{"compound": "hydroxylated monoclinic HfO2(-111), with 2.3 terminal OH and 2.3 bridging OH per nm²", "system": "surface Hf atom (bonded to 6 O, and to Cl of the adsorbate; 1.9 Å below the adsorbate-free surface's top heavy atom) beside intact adsorbed Cl2, coverage 0.76 per nm²", "method": "HSE06 ΔSCF on r2SCAN+rVV10 geometries", "remark": "its lab check passed, but had no case like this; its calibration, in a metal, may not carry over; less sure for a transition metal in a compound", "core-level Hf 4f7/2 binding energy (from the vacuum level of the adsorbate-free surface, calibrated to one measured line) [eV]": 21.53}
{"compound": "amorphous SiO₂ bearing 4.1 silicon-bound CH₃ groups per square nanometer", "system": "Hf atom (in Cl3Hf; bonded to 3 Cl, and to O of the surface) of reacted HfCl4 (split into Cl3Hf (on O) and Cl (on Si)), adsorption density 0.69 nm⁻²", "method": "PBEsol ΔSCF on r2SCAN+rVV10 geometries", "remark": "its lab check passed, but had no case like this; one small patch, and a learned potential made the glass; its calibration, in a metal, may not carry over; other products may be lower; less sure for a transition metal in a compound", "core-level Hf 4f7/2 binding energy (from the vacuum level of the adsorbate-free surface, calibrated to one measured line) [eV]": 22.36}
{"compound": "Si(100)-(2×1), with one OH and one H on each dimer, and every OH on the same side of the row", "system": "Hf atom (bonded to 4 I, and to O of the surface) of intact adsorbed HfI4, coverage 0.85 per nm²", "method": "HSE06 ΔSCF on r2SCAN+rVV10 geometries", "remark": "its lab check passed, but had no case like this; its calibration, in a metal, may not carry over; less sure, as electrons probably drifted into a level that the hole pulls down; less sure for a transition metal in a compound", "core-level Hf 4f7/2 binding energy (from the vacuum level of the adsorbate-free surface, calibrated to one measured line) [eV]": 21.63}
{"compound": "pristine Cu(111)", "system": "Hf atom (bonded to 4 Cl, and to 4 Cu of the surface) of intact adsorbed HfCl4, adsorption density 1.14 nm⁻²", "method": "RPBE ΔSCF on r2SCAN+rVV10 geometries", "remark": "its lab check passed, but had no case like this; its calibration, in a metal, may not carry over; less sure for a transition metal in a compound", "core-level Hf 4f7/2 binding energy (from the Fermi level, calibrated to one measured line) [eV]": 15.84}
{"compound": "hydroxylated α-Al₂O₃(0001) surface with 15.3 bridging OH groups per nm²", "system": "Hf atom (bonded to 4 Cl, and to 3 O of the surface) of intact adsorbed HfCl4, adsorption density 0.73 nm⁻²", "method": "r2SCAN ΔSCF on r2SCAN+rVV10 geometries", "remark": "its lab check passed, but had no case like this; its calibration, in a metal, may not carry over; less sure for a transition metal in a compound", "core-level Hf 4f7/2 binding energy (from the vacuum level of the adsorbate-free surface, calibrated to one measured line) [eV]": 21.34}
{"compound": "pristine Ru(0001)", "system": "Hf atom (in Cl3Hf; bonded to 3 Cl, and to 3 Ru of the surface) of the adsorbed product of the step HfCl4 → HfCl3* + Cl*, adsorption density 0.99 nm⁻²", "method": "RPBE ΔSCF on r2SCAN+rVV10 geometries", "remark": "its lab check passed, but had no case like this; its calibration, in a metal, may not carry over; the product may have lower forms; less sure for a transition metal in a compound", "core-level Hf 4f7/2 binding energy (from the Fermi level, calibrated to one measured line) [eV]": 15.49}
{"compound": "β-Si3N4(10-10) with 4.5 NH2 and 4.5 NH per nm²", "system": "Hf atom (in C6H18HfN3; bonded to 3 N, and to 2 N of the surface) of the adsorbed product of the step N-H* + Hf(NMe2)4 → N-Hf(NMe2)3* + HNMe2, coverage 0.76 per nm²", "method": "HSE06 ΔSCF on r2SCAN+rVV10 geometries", "remark": "its lab check passed, but had no case like this; its calibration, in a metal, may not carry over; the product may have lower forms; less sure for a transition metal in a compound", "core-level Hf 4f7/2 binding energy (from the vacuum level of the adsorbate-free surface, calibrated to one measured line) [eV]": 19.24}